B3P2Sb (space group Imm2, #44) ([100] axis strained uniaxially by +1.2%) was studied in DFT (PBEsol), where its lattice parameter a equals 3.388 Å, its unit-cell parameter b equals 10.05 Å, its unit-cell parameter c equals 4.748 Å, its ρ_calc equals 4.438 g/cm^3, its mean nearest-neighbour distance equals 1.996 Å and its smallest first-neighbour distance of boron equals 1.950 Å.
Within HSE06 hybrid DFT, NiCoS2 (space group R-3m) is found to have a calculated bandgap energy of 0.00 eV.